formula & system & theory & remark & result \\
\hline
R-3c AlF3(01-12) on Pnma NiSi(001) & - & r2SCAN+rVV10 & this method missed its lab check & out-of-plane static dielectric constant of the film 4.86 \\
Al on GaN(10-10) & - & r²SCAN & - & interfacial energy σ -0.51 J/m² \\
Al0.5Sc0.5O0.91N0.39/4H-SiC heterojunction & - & dielectric-dependent PBE0 & a learned potential made the glass & calculated forbidden gap width of the dielectric 4.887 eV \\
(10-10)-oriented TaSi2 contact on (001)-oriented silicon, with boron substituted for silicon at the interface & incorporated dose: 1.12x10^14 at/cm2 & r²SCAN & a nearly equal site gives another shift; an idealized interface; this method failed its lab check & electron Schottky barrier height 0.64 eV; φ_B,p 0.14 eV \\
Mo2N/Si (111) interface & - & r²SCAN & - & interfacial energy σ 0.83 J/m² \\
Ag(111) on Ti-ended Ti2AlC(0001) (211 MAX structure) & - & r2SCAN+rVV10 & - & work of interfacial separation per unit area 3.39 J/m²; adhesion energy W_ad (capped at twice the metal's surface energy) 2.48 J/m²; equilibrium contact angle 0 degrees; interlayer distance at the interface 2.42 Å \\
rhombohedral Ga2O3 (0001) deposited on antifluorite Li2O (111) & - & r2SCAN+rVV10 & - & interface separation energy 1.51 J/m²; shortest distance across the interface 1.87 Å; dipole-induced potential shift at the interface 2.83 eV \\
Ta3B4/ZnTe (110) interface & - & r²SCAN & - & interfacial energy σ 1.98 J/m² \\